trirutile MgBi2O6 (+1% uniaxial strain along [001]) was studied in DFT-r2SCAN, where its wavenumber of the lowest-lying optical phonon at the Brillouin zone centre (negative if imaginary) equals 68.79 cm⁻¹. Within DFT-PBEsol, Co3V2O8 (cobalt orthovanadate) (space group P-1) is found to have a magnetic moment of 0.54 μ_B/atom. VN2S6 (space group R3) (+0.75% biaxial strain in the (0001) plane) was studied in HSE06+D3(BJ), where its cell volume per atom equals 16.6 Å^3/atom. In2ZrCl6 (space group P-3m1) was studied in DFT (LDA) (remark: without LO-TO splitting), where its highest Γ-point phonon frequency equals 342 cm⁻¹.